{"compound": "β-Ga₂O₃", "system": "migration of the Cr interstitial, charge state +3, unpaired electrons: 3", "method": "RPA+ on HSE06's orbitals", "remark": "In r2SCAN a form with the displaced host atom further from the guest, or the host further rearranged, lies up to 0.3 eV below the lowest compact form; By the program's test, r2SCAN's top is a crossing of two electronic states, and not a smooth saddle; this method missed its lab check", "migration barrier along [0 0 1] [eV]": 1.38}